SrLaAgZn (space group F-43m) / r2SCAN / N_4d(EF) of Sr in states/(eV·Sr atom) 0.60 / N_5d(EF) of La in states/(eV·La atom) 1.25 / N_4f(EF) of La in states/(eV·La atom) 0.14 / N_4d(EF) of Ag in states/(eV·Ag atom) 0.059 / N_3d(EF) of Zn in states/(eV·Zn atom) 0.007
Co4 In9 Zr11 (space group Cmmm, no. 65) / r2SCAN / electronic density of states at the Fermi level N(EF) 0.40 per eV per atom
Ni14GaSi (space group P4/mmm) / r2SCAN / average Bader volume per Ni atom 10.6 Å^3 / average Bader volume per Ga atom 10.7 Å^3 / average Bader volume per Si atom 11.1 Å^3
Br5 Cu1 Rb3 (space group Ibam, no. 72) / r2SCAN+rVV10 / μ_Cu 0.52 μ_B